DFT results

Q: What does r2SCAN give for La₃PdCu₂In₃ (P6̄2m)?
A: The wavelength of the dip in R(λ) is 650 nm and the reflectance at the local minimum of the reflection spectrum is 54 %.